DFT results

## Rh₃Ir₇ (#12)
DFT (r2SCAN) results
smallest iridium–iridium separation d_min: 2.69 Å
Rh–Ir nearest-neighbor distance: 2.69 Å

## C14H9Cl3N2 (P-1)
r²SCAN+rVV10 results
C–H nearest-neighbor distance: 1.08 Å
C–N nearest-neighbor distance: 1.31 Å
smallest carbon–carbon separation d_min: 1.38 Å
C–Cl nearest-neighbor distance: 1.71 Å

## Fe₂Ni₈As (#12)
DFT (r2SCAN) results
Fe–Ni nearest-neighbor distance: 2.42 Å
smallest nickel–nickel separation d_min: 2.45 Å
Ni–As nearest-neighbor distance: 2.47 Å

## C₇H₈N₂OS (#14)
r²SCAN+rVV10 results
H–N nearest-neighbor distance: 1.04 Å
C–H nearest-neighbor distance: 1.08 Å
C–O nearest-neighbor distance: 1.23 Å
C–N nearest-neighbor distance: 1.31 Å
C–S nearest-neighbor distance: 1.72 Å

## Ce₂Pt₄Si₂P (#8)
DFT (r2SCAN) results
Pt–P nearest-neighbor distance: 2.35 Å
Pt–Si nearest-neighbor distance: 2.38 Å
Ce–P nearest-neighbor distance: 3.08 Å

## RbLi₂NbS₄ (#121)
r²SCAN+rVV10 results
Nb–S nearest-neighbor distance: 2.28 Å
Li–S nearest-neighbor distance: 2.57 Å
Rb–S nearest-neighbor distance: 3.22 Å

## Li6FeBr6Cl2 (I4/mmm)
r²SCAN+U results
Fe–Br nearest-neighbor distance: 2.63 Å
Li–Br nearest-neighbor distance: 2.69 Å
Li–Cl nearest-neighbor distance: 2.69 Å

## Zr₆AgO (#2)
DFT (r2SCAN) results
Zr–O nearest-neighbor distance: 2.21 Å
Zr–Ag nearest-neighbor distance: 2.77 Å